Calculated properties

DFT-r2SCAN run on HgFe8 in #139 finished: total magnetic moment per atom = 2.43 μ_B/atom
DFT-PBEsol run on CuScBaSe3 in #63, +3% axial strain in the [100] direction finished: volume = 23.6 Å³/atom
HISS+SOC run on Ag2Pt3Ti in #65 finished: volume = 15.7 Å³/atom
DFT-r2SCAN run on Ga6Ag2AuPd in #3 finished: optical reflectivity at a wavelength of 589 nm = 72.78 %, refractive index n (λ = 589 nm) = 2.383, extinction coefficient κ (λ = 589 nm) = 4.855, refractive index n (λ = 193 nm) = 0.861, extinction coefficient κ (λ = 193 nm) = 1.850